{"compound": "rutile germanium oxide", "space_group": "P4₂/mnm, No. 136", "system": "germanium-site mercury, charge -1, spin 1/2, about D2h symmetry, nucleus: Ge with 6 O at 1.83 to 1.94 Å, 2.93 Å from the atom with the most spin, mean of 2 alike", "method": "r²SCAN on HSE06 geometries", "C_Q(⁷³Ge) [MHz]": -28.6, "spin density integrated over the atom's Voronoi cell [electrons]": -0.002}